Computed values

crystal	case	functional	remark	smallest-magnitude principal value of the ¹¹⁵In hyperfine tensor [MHz]	principal ¹¹⁵In hyperfine coupling constant of intermediate magnitude [MHz]	¹¹⁵In HFC tensor principal value of greatest magnitude [MHz]
c-In₂O₃	Cu incorporated on the In sublattice (CuIn), charge 0, spin 1, on the In site with 6 O at a mean 2.18 Å, about S6 symmetry, nucleus: In with 6 O at 2.14 to 2.23 Å, 6.36 Å from the atom with the most spin, mean of 6 alike	hybrid DFT (HSE06)	the isotropic part lacks core polarization	-1.16	-1.31	-1.36